Calculated properties

According to r²SCAN, AuInSn (space group Amm2, no. 38) (+2% uniaxial strain along [001]) has a distance from Au to its farthest first-shell neighbor of 2.911 Å and an average lateral strain of -0.719 %.
According to PBE, AuCuSn8 (space group C222, no. 21) has a distance from Au to its farthest first-shell neighbor of 2.948 Å.
At the r²SCAN level, PdAu4Cu3Sn4 (space group C2/m, no. 12) (at 3 GPa) shows a distance from Au to its farthest first-shell neighbor of 2.926 Å and a (V − V0)/V0 of -2.663 %.
According to PBEsol, La2PtAuAl6 (space group Cm, no. 8) (at 2 GPa) has a distance from Au to its farthest first-shell neighbor of 2.546 Å and a (V − V0)/V0 of -1.995 %.
At the PBEsol level, Au2AgSn (space group Amm2, no. 38) (+4.5% uniaxial strain along [001]) shows a distance from Au to its farthest first-shell neighbor of 3.230 Å and an average lateral strain of -1.776 %.
At the PBE level, CsAuAgCl3 (space group Ama2, no. 40) shows a distance from Au to its farthest first-shell neighbor of 2.332 Å.
According to r2SCAN+D3(BJ), α-AuO2F6 (-3% uniaxial strain along [100]) has a distance from Au to its farthest first-shell neighbor of 1.921 Å and an average lateral strain of 0.974 %.
At the r²SCAN level, ThAu (space group Cmcm, no. 63) (-1.5% biaxial strain in the (001) plane) shows a distance from Au to its farthest first-shell neighbor of 3.234 Å and a relative change in the (001) interplanar spacing of 1.842 %.